Crystal & Symmetry & Case & Method & Result & experiment \\
\hline
tetragonal ordered Sn₀.₅Si₀.₅O₂(100) surface & P4̄2₁m, No. 113 & 9.1-Å-thick slab & PBEsol+D3(BJ) & computed band gap 2.04 eV & - \\
icosahedral boron arsenide (B₆As) & - & - & GGA-PBEsol & computed widest gap near the Fermi level 2.622 eV; computed gap between filled and empty levels 2.622 eV & band gap 3.2 eV \\
monoclinic SnGeBi₄Te₈ & C2/m, No. 12 & two-dimensional structure, 2-layer & rev-vdW-DF2 & electron affinity 4.52 eV & - \\
magnesium zinc telluride (MgZn₂Te₃) & - & film, in (100) orientation,, t_film ≈ 11 Å, surface ∥ parent {110}_cubic, outermost Te → S & r2SCAN+D3(BJ) & ionization potential 5.63 eV & - \\